First-principles data

tetragonal ordered Hf$_{0.75}$Zr$_{0.25}$Se$_2$ (I-42m) | PBEsol | mean electron mass: 0.16 electron masses
Li2CO3 (P63/m) | PBE | mean electron mass: 1.25 electron masses
triclinic MoSe$_3$TeW (P1), [001] axis strained uniaxially by +1% | r2SCAN+rVV10 | mean electron mass: 0.63 electron masses
rutile-type CaBr2 (P42/mnm) | PBE | mean electron mass: 0.85 electron masses